Simulation summary

r2SCAN+rVV10 predicts that MgZn2Te3 (Imm2) has a largest eigenvalue of κ_lat (r2SCAN, phonon BTE, T = 300 K) of 14.48 W m⁻¹ K⁻¹. r2SCAN gives BeCdSi2P4 (I-4) a largest eigenvalue of κ_lat (r2SCAN, phonon BTE, T = 300 K) of 20.56 W m⁻¹ K⁻¹. r2SCAN gives WLu2O6 (P2/c) a largest eigenvalue of κ_lat (r2SCAN, phonon BTE, T = 300 K) of 5.72 W m⁻¹ K⁻¹. r2SCAN+rVV10 gives AlIn3As4 (P-43m) a largest eigenvalue of κ_lat (r2SCAN, phonon BTE, T = 300 K) of 17.35 W m⁻¹ K⁻¹. r2SCAN+rVV10 gives half-Heusler PtTiGe (F-43m) a largest eigenvalue of κ_lat (r2SCAN, phonon BTE, T = 300 K) of 28.88 W m⁻¹ K⁻¹. r2SCAN predicts that stannite ZnCu2GeS4 (I-42m) has a largest eigenvalue of κ_lat (r2SCAN, phonon BTE, T = 300 K) of 9.66 W m⁻¹ K⁻¹. r2SCAN predicts that BeGeAsP (Cc) has a largest eigenvalue of κ_lat (r2SCAN, phonon BTE, T = 300 K) of 50.49 W m⁻¹ K⁻¹. r2SCAN predicts that Nb2Ca2O7 (P-1) has a largest eigenvalue of κ_lat (r2SCAN, phonon BTE, T = 300 K) of 3.02 W m⁻¹ K⁻¹. r2SCAN+rVV10 predicts that Ga2InP3 (Cc) has a largest eigenvalue of κ_lat (r2SCAN, phonon BTE, T = 300 K) of 41.73 W m⁻¹ K⁻¹. r2SCAN+rVV10 predicts that ZnCdSi2As4 (I-4) has a largest eigenvalue of κ_lat (r2SCAN, phonon BTE, T = 300 K) of 11.33 W m⁻¹ K⁻¹. r2SCAN predicts that AlAg2BSe4 (I-4) has a largest eigenvalue of κ_lat (r2SCAN, phonon BTE, T = 300 K) of 0.79 W m⁻¹ K⁻¹. r2SCAN predicts that GaBe2CuS4 (I-42m) has a largest eigenvalue of κ_lat (r2SCAN, phonon BTE, T = 300 K) of 21.41 W m⁻¹ K⁻¹. r2SCAN gives Y3SbO7 (Cmcm) a largest eigenvalue of κ_lat (r2SCAN, phonon BTE, T = 300 K) of 3.10 W m⁻¹ K⁻¹. r2SCAN+rVV10 predicts that Mg2Cd3Se5 (I-4m2) has a largest eigenvalue of κ_lat (r2SCAN, phonon BTE, T = 300 K) of 5.22 W m⁻¹ K⁻¹. r2SCAN gives changchengite (IrBiS) a largest eigenvalue of κ_lat (r2SCAN, phonon BTE, T = 300 K) of 16.03 W m⁻¹ K⁻¹. r2SCAN predicts that orthorhombic inverse perovskite Sr3SiO has a largest eigenvalue of κ_lat (r2SCAN, phonon BTE, T = 300 K) of 2.74 W m⁻¹ K⁻¹. r2SCAN gives CdP2 (Pna21) a largest eigenvalue of κ_lat (r2SCAN, phonon BTE, T = 300 K) of 10.04 W m⁻¹ K⁻¹ and a r2SCAN gain in phonon thermal conductivity at 300 K with all elements monoisotopic of 1.95 %. r2SCAN gives SnBe2SiSb4 (I-4) a largest eigenvalue of κ_lat (r2SCAN, phonon BTE, T = 300 K) of 27.02 W m⁻¹ K⁻¹. r2SCAN+rVV10 gives ZnBeTe2 (I-42d) (temperature: 300) a largest eigenvalue of κ_lat (r2SCAN, phonon BTE, T = 300 K) of 17.16 W m⁻¹ K⁻¹, a direction-averaged phonon thermal conductivity of the isotopically pure crystal at 300 K from the Boltzmann transport equation with r2SCAN of 17.72 W m⁻¹ K⁻¹, a 4ph scattering rate Γ_4ph normalised by the total rate for heat-carrying modes at 300 K (BTE with r2SCAN force constants) of 9.7 %, a phonon MFP at 50% of cumulative κ_L at 300 K from the Boltzmann transport equation with r2SCAN of 201.0 nm, a lattice thermal conductivity along the a axis at 300 K from the Boltzmann transport equation with r2SCAN of 17.16 W m⁻¹ K⁻¹ and a component of the lattice thermal conductivity tensor along b at 300 K (DFT-r2SCAN, BTE) of 17.16 W m⁻¹ K⁻¹. r2SCAN predicts that In3CuP2S2 (Fmm2) (temperature: 300) has a largest eigenvalue of κ_lat (r2SCAN, phonon BTE, T = 300 K) of 9.89 W m⁻¹ K⁻¹, a direction-averaged phonon thermal conductivity of the isotopically pure crystal at 300 K from the Boltzmann transport equation with r2SCAN of 8.98 W m⁻¹ K⁻¹, a 4ph scattering rate Γ_4ph normalised by the total rate for heat-carrying modes at 300 K (BTE with r2SCAN force constants) of 14.5 %, a phonon MFP at 50% of cumulative κ_L at 300 K from the Boltzmann transport equation with r2SCAN of 167.6 nm, a lattice thermal conductivity along the a axis at 300 K from the Boltzmann transport equation with r2SCAN of 9.89 W m⁻¹ K⁻¹ and a component of the lattice thermal conductivity tensor along b at 300 K (DFT-r2SCAN, BTE) of 8.16 W m⁻¹ K⁻¹. r2SCAN predicts that TaNbO4 (C2/m) has a largest eigenvalue of κ_lat (r2SCAN, phonon BTE, T = 300 K) of 14.79 W m⁻¹ K⁻¹. r2SCAN predicts that cooperite (PtS) has a largest eigenvalue of κ_lat (r2SCAN, phonon BTE, T = 300 K) of 75.92 W m⁻¹ K⁻¹ and a r2SCAN gain in phonon thermal conductivity at 300 K with all elements monoisotopic of 5.0 %. r2SCAN predicts that In2HgS4 thiospinel has a largest eigenvalue of κ_lat (r2SCAN, phonon BTE, T = 300 K) of 1.59 W m⁻¹ K⁻¹. r2SCAN+rVV10 predicts that SnBeP2 (I-42d) (temperature: 300) has a largest eigenvalue of κ_lat (r2SCAN, phonon BTE, T = 300 K) of 36.62 W m⁻¹ K⁻¹, a direction-averaged phonon thermal conductivity of the isotopically pure crystal at 300 K from the Boltzmann transport equation with r2SCAN of 41.59 W m⁻¹ K⁻¹, a 4ph scattering rate Γ_4ph normalised by the total rate for heat-carrying modes at 300 K (BTE with r2SCAN force constants) of 6.6 %, a phonon MFP at 50% of cumulative κ_L at 300 K from the Boltzmann transport equation with r2SCAN of 420.4 nm, a lattice thermal conductivity along the a axis at 300 K from the Boltzmann transport equation with r2SCAN of 36.62 W m⁻¹ K⁻¹ and a component of the lattice thermal conductivity tensor along b at 300 K (DFT-r2SCAN, BTE) of 36.62 W m⁻¹ K⁻¹.